Within DFT (LDA), ordered Li₀.₅Na₀.₅AgI₂ (space group #121) (remark: doubtful: it includes the strain energy of another functional's geometry) is found to have an energy relative to the composition-weighted average of LiAg₃I₄ and LiNa₃I₄ in their I4̄2m forms of 3.645 meV atom⁻¹.